When Ge3Si3N8 in Pm (-0.75% uniaxial strain along [010]) is calculated with GGA-PBEsol (remark: doubtful), the directionally averaged hole effective mass (harmonic mean) is 1.637 m_0.
When Ag2KPS4 in I-42m (at 2 GPa) is calculated with r2SCAN+D3(BJ), the directionally averaged hole effective mass (harmonic mean) is 0.476 m_0.
We ran GGA-PBEsol on SnSiO4 in I-4 (+1% biaxial strain in the (110) plane) (remark: doubtful) and found that its directionally averaged hole effective mass (harmonic mean) is 4.757 m_0.
When Cd4ZnTe5 in Imm2 (-1.5% biaxial strain in the (001) plane) is calculated with optB88-vdW, the directionally averaged hole effective mass (harmonic mean) is 0.132 m_0.
We ran PBE+D3(BJ) on the indium gallium aluminum oxide InGaAl2O6 in R3 (-1.2% biaxial strain in the (0001) plane) (remark: doubtful) and found that its directionally averaged hole effective mass (harmonic mean) is 1.636 m_0.
When the lithium silver aluminum oxide LiAg3Al4O8 in C2 is calculated with GGA-PBE, the directionally averaged hole effective mass (harmonic mean) is 4.209 m_0.
Experiment gives unstrained CuI (F-43m) a hole mass of 1.4 m_e (from emission band temperature shift, exciton-electron collision emission). When gamma-copper(I) iodide (-2.25% biaxial strain in the (111) plane, other dimensions held) is calculated with PBEsol+D3, the directionally averaged hole effective mass (harmonic mean) is 0.415 m_0, the E_strained − E_unstrained is 11.08 meV/atom and the mean in-plane stress (negative in compression) is -3.293 GPa.
We ran DFT-LDA on cubic strontium titanate in Pm-3m (at 10 GPa) (remark: doubtful) and found that its directionally averaged hole effective mass (harmonic mean) is 1.069 m_0.